Calculated properties

HSE06 gives β-Ge3N4 (P63/m) a calculated band gap of 3.62 eV.